When NaIn5Te8 [I-4m2] is calculated with r²SCAN+rVV10, the magnetic moment per atom is 0.00 μB/atom.
When GeSe$_{2}$O$_{6}$ [P-3] is calculated with r²SCAN+rVV10, the magnetic moment per atom is 0.00 μB/atom.
When Ge$_{2}$Si [P4$_{3}$2$_{1}$2] is calculated with r²SCANh, the magnetic moment per atom is 0.00 μB/atom.
We ran HSE on Nb$_{2}$CdTl$_{4}$O$_{8}$ [P-4] and found that its magnetic moment per atom is 0.00 μB/atom.
We ran r²SCAN on Fe$_{13}$Si$_{3}$ [Pm-3m] and found that its magnetic moment per atom is 1.95 μB/atom.
When Mo$_{5}$As$_{4}$Se [P-6m2] is calculated with r²SCAN, the magnetic moment per atom is 0.00 μB/atom.
We ran rev-vdW-DF2 on Ge$_{3}$Te$_{4}$ [R-3m] and found that its magnetic moment per atom is 0.00 μB/atom.
We ran HSEsol on ScAlTeO6 [P42nm] and found that its magnetic moment per atom is 0.00 μB/atom.
When Fe$_{2}$WB$_{2}$ [Cmmm] is calculated with r²SCAN (remark: the magnetic order is undecided), the magnetic moment per atom is 0.75 μB/atom.
We ran r²SCAN on MgK$_{4}$P$_{14}$ [C2/c] and found that its magnetic moment per atom is 0.00 μB/atom.
We ran r²SCAN on Sc6HfTa2C6N3 [P-31m] and found that its magnetic moment per atom is 0.00 μB/atom.
We ran r²SCAN+U on CuMgF4 [Cmmm] and found that its magnetic moment per atom is 0.00 μB/atom.